Simulation summary

[PBEsol at r2SCAN's lattice] monoclinic HfO2 (space group P21/c, #14), Si_Hf–F_i center, charge -1, C1 symmetry, local vibrational mode: the highest of 4, shared by the defect's Si and F (remark: its lab check passed, but had no case like this): harmonic vibrational frequency = 1055 cm-1
[RPBE on rescaled rev-vdW-DF2 geometries] (0001) face of ruthenium with one silicon atom incorporated substitutionally in its first atomic layer (remark: the same calculation in rev-vdW-DF2 missed its lab check on pure metals): energy to replace one ruthenium atom with silicon using the elemental solids as reservoirs = -1.51 eV, segregation energy relative to the equivalent site 4.2 Å below the surface (negative if this site is favored) = -1.17 eV